a Ge dangling bond (backed by two O and one Ge) near the interface of GeO2 on Ge(001) (model 2), 1.1 Å into the amorphous GeO2 from interface 1, total charge 0, reaction: Ge• + HF → Ge-F + H; HSE06 (remark: one path at one site in one model; an end point may not be fully relaxed; not checked against measurements); final-state energy on the reaction path, measured from the unreacted neutral dangling bond and isolated HF: 1.06 eV; reaction energy at infinite separation of reactants and products: 0.98 eV
SiO2 on Si0.75Ge0.25(001) strained to Si, Si dangling bond (backed by two Si and one Ge, a model of the Pb1 centre) near the interface, 1.0 Å into the Si0.75Ge0.25 from interface 1, total charge 0, reaction: Si• + HF → Si-F + H; r2SCAN (remark: one path at one site in one model; an end point may not be fully relaxed; not checked against measurements); final-state energy on the reaction path, measured from the unreacted neutral dangling bond and isolated HF: 0.41 eV; reaction energy at infinite separation of reactants and products: 0.49 eV
near-interface Si dangling bond backed by three Si, Al2O3 on Si(001), 0.5 Å into the Si from interface 2, the lower (001) face of Si against Al2O3, total charge 0, reaction: Si• + HF → Si-F + H; LC-ωPBE (remark: one path at one site in one model; the released atom ends up bonded, not free; an end point may not be fully relaxed; the path dips below its end; the products have a lower arrangement; not checked against measurements); final-state energy on the reaction path, measured from the unreacted neutral dangling bond and isolated HF: -0.35 eV
SiO2 on (110)-oriented Si, Si dangling bond (backed by three Si, a centre of the Pb family) near the interface, 0.7 Å into the Si from interface 2, total charge 0, reaction: Si• + HF → Si-F + H; r²SCAN+rVV10 (remark: one path at one site in one model; the released atom ends up bonded, not free; an end point may not be fully relaxed; not checked against measurements); final-state energy on the reaction path, measured from the unreacted neutral dangling bond and isolated HF: -0.24 eV; reaction energy at infinite separation of reactants and products: 0.40 eV
trivalent silicon defect bonded to three oxygen atoms near the interface of SiO2 on the polar faces of 4H-SiC, 4.6 Å into the amorphous SiO2 from interface 1, the Si face, (0001), of 4H-SiC against SiO2, total charge 0, reaction: Si• + HF → Si-F + H; r²SCAN+rVV10 (remark: one path at one site in one model; the released atom ends up bonded, not free; an end point may not be fully relaxed; not checked against measurements); final-state energy on the reaction path, measured from the unreacted neutral dangling bond and isolated HF: -3.66 eV; reaction energy at infinite separation of reactants and products: -1.11 eV
threefold-coordinated Ga atom with one dangling bond and three N neighbours, near the interface between SiO2 and the polar faces of Al0.25Ga0.75N, 0.6 Å into the Al0.25Ga0.75N from interface 1, the metal face, (0001), of Al0.25Ga0.75N against SiO2, total charge 0, reaction: Ga• + HF → Ga-F + H; r²SCAN+rVV10 (remark: one path at one site in one model; the released atom ends up bonded, not free; an end point may not be fully relaxed; the path dips below its end; not checked against measurements); final-state energy on the reaction path, measured from the unreacted neutral dangling bond and isolated HF: -1.86 eV
Si₂Ge-back-bonded Ge dangling bond near the interface of SiO2 with strain-free Si0.5Ge0.5(001), 0.9 Å into the Si0.5Ge0.5 from interface 1, total charge 0, reaction: Ge• + HF → Ge-F + H; r2SCAN (remark: one path at one site in one model; the released atom ends up bonded, not free; the products have a lower arrangement; not checked against measurements); final-state energy on the reaction path, measured from the unreacted neutral dangling bond and isolated HF: 0.02 eV
near-interface Si dangling bond backed by three Si, HfO2 on Si(001), 0.6 Å into the Si from interface 1, the upper (001) face of Si against HfO2, total charge 0, reaction: among the atoms of Si• + HF, a step that breaks Si-Si, Hf-F and O-H and forms Si-F, Si-H and O-Hf; RPBE (remark: one path at one site in one model; an end point may not be fully relaxed; the path dips below its end; not checked against measurements); final-state energy on the reaction path, measured from the unreacted neutral dangling bond and isolated HF: -0.24 eV